Computed values

| compound | space group | system | functional | Nb nearest-neighbour distance at the dislocation core [Å] | Löwdin atomic charge of Nb at the dislocation core [e] | separation between the most favourable binding site and the centre of the dislocation core [Å] | excess Voronoi cell volume at its preferred segregation site in the solute-free core [%] |
|---|---|---|---|---|---|---|---|
| W | Im-3m | substitutional Nb (W site) at the 1/2⟨111⟩ dislocation of edge character, Burgers vector 1/2⟨111⟩, line along ⟨112⟩, glide plane (110), one defect per 7.7 Å of line | PBEsol | 2.72 | 0.13 | 1.7 | 16.7 |